Calculated properties

With r2SCAN+rVV10, we obtain for orthorhombic ScNa₃Cs₂Te₄ (C222, No. 21) a cell volume per atom of 38 Å^3/atom.
Calculations on YGdI<sub>5</sub>Br (P1, No. 1) with r2SCAN+rVV10 yield a ΔH<sub>f</sub> of -1.6 eV atom⁻¹.